Computed values

r2SCAN+rVV10 run on EtSH adsorbed on bare NiAl(110), coverage 1.08 per nm², intact finished: shortest S-Ni bond length between adsorbate and surface = 2.23 Å, largest S-C bond length change upon adsorption = 0.011 Å